Compound & Case & Method & Remark & Effective Hubbard correlation energy U of the defect at charge 0 [eV] \\
\hline
interstitial H near the interface of HfO2/SiO2 on Si(110) & 1.2 Å into the Si from interface 1, the upper (110) face of Si against SiO2, bonded to 1 O at charge +1, bonded to 1 Si at charge -1 & DFT-HSE06 & one site in one model; its depth differs with its charge; this method missed its lab check & -0.15 \\